Simulation summary

Calculations on monoclinic Sn₂Ge₂Se₃Te in No. 6 with rev-vdW-DF2 yield an enthalpy of formation of -0.28 eV per atom.
Calculations on monoclinic La₄S₅O in No. 8 (biaxially strained by -1.2% in the (001) plane) with PBE yield a lattice parameter a of 16.91 Å, a cell parameter along the b axis of 4.237 Å, a c-axis lattice parameter of 7.891 Å, a density of 4.757 g/cc, a mean NN distance of 2.686 Å and a smallest first-neighbour distance of sulfur of 2.788 Å.
With PET-OMat-S (machine-learned potential), we obtain for Cd2MgZnTe4 in Fmm2 a total energy with respect to the I4̄-ordered phase of 0.939 meV per atom.
With GFN1-xTB (tight binding), we obtain for orthorhombic In₃P₂As in No. 25 (biaxially strained by -2% in the (001) plane) a total energy per atom referenced to zero strain of 4.659 meV per atom and a ⟨σ∥⟩ (tension positive) of -1.398 GPa.
With PBEsol, we obtain for cubic TaBiBa₂O₆ a lattice parameter a of 8.570 Å, a density of 8.025 g/cc, a mean NN distance of 2.224 Å, a smallest first-neighbour distance of oxygen of 1.981 Å and a d_max from O to its first coordination shell of 1.981 Å.
Calculations on rhombohedral GaScN₂ in No. 166 (at the lattice parameters of ScAlN₂) with mBJ yield a reciprocal of the direction-averaged inverse hole effective mass of 0.711 m_0.
With RPBE, we obtain for TiSiO4 in C2 (+1.5% biaxial strain in the (001) plane, other dimensions held) a computed band gap Eg of 3.73 eV.
Calculations on monoclinic Sb₄Se₃Te₃ in No. 6 (-3% [100] uniaxial strain, lateral dimensions fixed) with LDA yield a total energy per atom referenced to zero strain of 5.015 meV per atom and a longitudinal stress in uniaxial tension (+) or compression (−) of -1.901 GPa.